Simulation summary

r2SCAN gives KHI<sub>2</sub> (I4/mcm) (-1.5% biaxial strain parallel to (001)) (remark: without LO-TO splitting) a highest zone-center phonon frequency of 777 cm-1.
HSE06 gives In<sub>3</sub>Al<sub>2</sub>P<sub>4</sub>Sb (Imm2) (+0.8% uniaxial strain parallel to [100]) a longest distance from In to its first shell of neighbours of 2.754 Å and a mean transverse strain of -0.215 %.
rev-vdW-DF2 gives Ag2FeVS4 (Amm2) (remark: not the ground state) a net magnetic moment of 0.11 μB/atom.
B3LYP gives Rb<sub>2</sub>PtSe<sub>2</sub> (Immm) (+3.6% biaxial strain parallel to (100)) a lowest optical phonon at the zone centre (negative if imaginary) of 36.93 cm⁻¹.
HSE06 gives MgVO3 (Cmcm) (-3% uniaxial strain along [001]) a calculated band gap of 4.13 eV.
HSE12 predicts that ZrRh<sub>2</sub>Li (P4/mmm) (under +2.4% shear between [110] and [001]) has a density of states within about 0.2 eV of the Fermi level of 0.323 states/eV per atom, a mean Fermi velocity of 7.075 10⁵ m/s, an energy relative to the unstrained cell of 1.671 meV/atom and a shear stress of 1.551 GPa.
PBEsol gives ordered Rb<sub>0.8</sub>K<sub>0.2</sub>H (R-3m) (-3% biaxial strain parallel to (0001)) a static dielectric constant of 7.8.
r2SCAN gives MgRh<sub>2</sub>NiC (P4/mmm) (-2.4% biaxial (110) strain at constant perpendicular cell length) (remark: without LO-TO splitting) a highest zone-center phonon frequency of 633 cm-1.